First-principles data

Formula	Symmetry	Case	Method	Remark	Result
PtSeTe	P3m1	-	PET-OMat-S (machine-learned potential)	doubtful: it includes the strain energy of another functional's geometry	heat of formation -0.40 eV/atom
AgZn2GaO4	P2/m	+2.4% uniaxial strain along [001]	GLLB-SC	-	calculated minimum vertical band gap 1.829 eV